Calculated properties

DFT (PBEsol) gives CdBAsO$_5$ (P3$_1$21, No. 152) a volume of 11.2 Å³ per atom. hybrid DFT (HSE06) gives Tl$_3$MnCl$_5$ (I4/mcm, No. 140) a volume of 30.5 Å³ per atom.